DFT results

## ZrAuHg4 (P6/mmm)
OFR2 results
computed band gap: 0.0 eV

## InAu2Sb (R-3m)
HSE06 results
computed band gap: 0.0 eV

## Zn2SnGeAs4 (I-4)
optB86b-vdW results
computed band gap: 0.0 eV

## calcium fluoride (Fm-3m), +0.75% axial strain in the [110] direction
LDA results
computed band gap: 6.9 eV
experimental value: unstrained CaF2 (Fm-3m): band gap = 11.8 eV